ensemble Monte Carlo (on r2SCAN's valleys corrected by HSE06) predicts that Ag3NSeO3 (No. 161) has a mean velocity of electrons over their first 50 nm at 100 kV/cm and 600 K of 0.37 10⁷ cm/s and a drift velocity of electrons at 100 kV/cm and 600 K of 0.39 10⁷ cm/s.
ensemble Monte Carlo (on r2SCAN's valleys corrected by HSE06) predicts that In3AlP4 (No. 215) has a mean velocity of electrons over their first 50 nm at 100 kV/cm and 600 K of 1.82 10⁷ cm/s and a drift velocity of electrons at 100 kV/cm and 600 K of 0.63 10⁷ cm/s.